DD-r2SCANH run on HgNa4Sb2 [R-3m] finished: theoretical Eg (direct) = 1.780 eV
WC run on AlB2As3 [P3m1] finished: theoretical Eg (direct) = 0.814 eV
RS-DDH+SOC run on TlGaF6 [R-3] finished: theoretical Eg (direct) = 7.100 eV
DD-r2SCANH run on BiSrBS4 [C2/m] finished: theoretical Eg (direct) = 3.073 eV
HSE06 run on PtScLiSi [F-43m], +2% biaxial strain in the (001) plane, other dimensions held finished: theoretical Eg (direct) = 1.931 eV
LDA (VWN) run on BeNaSb [P-6m2] (remark: doubtful: the gap is so narrow that the bands may be crossed or inverted) finished: theoretical Eg (direct) = 1.261 eV
HSE06 run on CdMg3Se4 [Cmmm], on the lattice of Mg3ZnSe4 finished: theoretical Eg (direct) = 1.821 eV
HSE06 run on Al2GaBN4 [I-42m], at 6 GPa finished: theoretical Eg (direct) = 4.387 eV